According to MGGAC, a Zn₃CdS₂Te₂(11-20) slab in P3m1 (10.3 Å film) has an IP of 5.9 eV.

At the DFT-r2SCAN level, a Se_Cl center (site 2 of 4) in silver(I) chloride in R3m (1 in 16) shows a cell parameter a of 4.108 angstrom, a unit-cell parameter c of 42.00 angstrom, a mean dopant–neighbour distance over the 4 closest atoms of 2.533 angstrom and a relative variation of the volume per atom of -4.702 %.

According to DFT-PBEsol, a Pb_Zr center (14-fold site) in zirconium aluminum nitride Zr₃AlN in Cmcm (5.56% Pb) has a N(E) within ~0.4 eV of EF of 0.602 states/eV per atom.

According to DFT-HSE06, the zirconium aluminum silicide Zr₂AlSi₂ in Immm has a calculated energy band gap of 0.0 eV.

According to DFT (LDA), intermetallic Mn₂IrAl in F-43m has a N(E) within ~0.2 eV of EF of 1.498 states/eV per atom, a mean Fermi velocity ⟨vF⟩ of 1.516 10⁵ m/s, an electron spin polarization in an energy window around EF of -34.58 % and a largest single-site spin moment (m_max) of 3.138 μ_B.

At the MACE-MPA-0 (machine-learned potential) level, intermetallic Zr₃RuZn₂ in P-3m1 shows a heat of formation of -0.4 eV per atom.

According to DFT-PBEsol, the (010) surface plane of copper mercury indium selenide CuHg₂InSe₄ in Cm (4.2 Å film) has a surface energy γ of 0.2 J m-2.

According to DFT-HSE06, the (10-11) surface of ilmenite-type ZnSnO3 in R-3 (17.5 Å film) has a surface energy γ of 1.7 J m-2.

According to DFT (LDA), a two-dimensional crystal of zirconium trisulfide has a calculated energy band gap of 0.9 eV.

According to DFT-HSE06, an intermetallic SrAg₂Zn(11-20) slab in R-3m (4.5 Å film) (remark: doubtful: it includes the strain energy of another functional's geometry) has a surface energy γ of 0.6 J m-2.

At the r2SCAN+rVV10 level, a two-dimensional crystal of nickel dichloride in P6₃mc (1 layer) (remark: doubtful) shows an electron effective mass of 1.40 m_0.

According to DFT-r2SCAN, the (010) surface of TiV3 in Cmcm (8.6 Å film) has a N(E) within ~0.2 eV of EF of 1.436 states/eV per atom.